ωB97M-V/SMD//B3LYP-D4 gives HF-promoted Si–N hydrolysis of the silicon nitride model cluster Si(OH)₃-NH₂ in water (3 further explicit waters, etchant at 1 mol/L, an alternative to the lowest path found, associative path) (remark: this method missed its lab check; ωB97M-V's Si-N barriers are far below those from measured etch rates) an effective activation Gibbs energy at 25 °C (maximum rise above the lowest preceding minimum, reactants included) of 15.0 kJ mol⁻¹.